Calculations on diffusion of interstitial helium in OsAl [Pm-3m] with r²SCAN+rVV10 + harmonic transition-state theory on rescaled r²SCAN geometries and vibrations (remark: not checked against measurements; most of the impurity would be trapped at vacancies, so a measured diffusivity would be lower) yield a log₁₀ D (D in m²/s) at 100 °C of -15.2, a log₁₀ D (D in m²/s) at 400 °C of -11.2, a log₁₀ D (D in m²/s) at 800 °C of -9.4, a diffusion activation energy Q (from the slope of the Arrhenius plot at 400 °C) of 0.65 eV and a log₁₀[D₀/(m² s⁻¹)] at 400 °C of -6.3.
Calculations on the band of the bend of NH bonded to two Si (mixed with the torsion of NH2 bonded to Si; the lower in wavenumber of 2 such; one mode per cell) at the reacting site before the step N-H* + N-HfCl3* → (N)2HfCl2* + HCl (earlier: HfCl4 binds at N-H and loses Cl as HCl) on β-Si3N4(0001) with NH2 and NH coverages of 6.0 and 6.0 nm⁻² (1.5 nm² cell) with DFT (PBEsol) (remark: not checked against measurements) yield an IR band intensity per simulation cell (electric field along the surface normal) of 0.0 km/mol.
With RPBE//r²SCAN+rVV10, we obtain for the reaction YBr2* + F* + HBr(g) → YBr3* + HF(g) at a top Y atom (originally bonded to 8 F) on (010) surface of YF3 (1.66 nm² cell) (remark: not checked against measurements) an energy of reaction for ligand uptake of 0.42 eV.
Calculations on F on O's site next to Hf on Al's site in alpha-Al2O3 [R-3c] (charge -1, spin 1/2, about C1 symmetry, nucleus: O with 3 Al at 1.82 to 1.99 Å and 1 Hf at 2.12 Å, 2.12 Å from the atom with the most spin) with DD-PBE0 on HSE06 geometries yield a Fermi contact hyperfine coupling a_iso of ¹⁷O of -11.5 MHz, an A_dip(¹⁷O) (A∥ = A_iso + 2A_dip) of -6.61 MHz, a ¹⁷O NQCC of 2.81 MHz and a spin-up minus spin-down electron count in the atom's Voronoi cell of 0.054 electrons.
Calculations on an O atom (bonded to 2 In and 2 Zn at 2.02 to 2.23 Å) in amorphous indium gallium zinc oxide with an atomic ratio of In:Ga:Zn = 1:1:4 (defect-free, quenched sample 6) with r²SCAN with semicore states (remark: such values missed their lab check; a learned potential made the glass) yield a ¹⁷O quadrupolar coupling constant C_Q of -3.25 MHz.
With hybrid DFT (HSE06), we obtain for the chlorine-yttrium pair (Cl_{O}–Y_{Zr}) in m-zirconium(IV) oxide (charge +1, spin 1/2, on the O site with 3 Zr at a mean 2.09 Å, about C1 symmetry, nucleus: Zr with 6 O at 2.02 to 2.30 Å and 1 Cl at 2.47 Å, 2.3 Å from the atom with the most spin) (remark: this charge is never the stable one; the isotropic part is numerically unsure by about 3 MHz; the isotropic part lacks core polarization) an isotropic hyperfine parameter a for zirconium-91 of 7.86 MHz.
With hybrid DFT (HSE06), we obtain for tin replacing phosphorus in zinc-blende gallium monophosphide (charge 0, spin 1/2, about C1 symmetry, nucleus: Sn with 4 Ga at 2.52 to 2.66 Å, part of the defect and with the most spin) (remark: the isotropic part lacks core polarization) a Fermi contact term of the ¹¹⁹Sn hyperfine interaction of 240 MHz and an anisotropic part (A∥ − a)/2 of the ¹¹⁹Sn hyperfine interaction of -319 MHz.
With DLPNO-CCSD(T)/CBS//B3LYP-D4 plus ωB97M-V/SMD solvation, we obtain for acid-assisted Si–F hydrolysis of Si(OH)3-F in water (acid: H3O⁺) (no further explicit waters, etchant at 1 mol/L, associative path) (remark: this method missed its lab check; with so few waters the separated reactants lie too high, so the etchant seems too reactive) a relative Gibbs energy of the pre-reactive complex (25 °C, separated reactants as zero) of 6.8 kJ/mol, a ΔG‡(TS1) vs. separated reactants (Si–O formation + H transfer, 25 °C) of 54.2 kJ/mol, a ΔG of the adduct intermediate with respect to the separate reactants at 25 °C of 31.1 kJ/mol, a Gibbs energy of the Si–F cleavage/H-transfer transition state TS2 at 25 °C relative to the reactants at infinite separation of 153.4 kJ/mol and a free energy of the product complex with respect to the isolated reactants at 25 °C of 86.4 kJ/mol.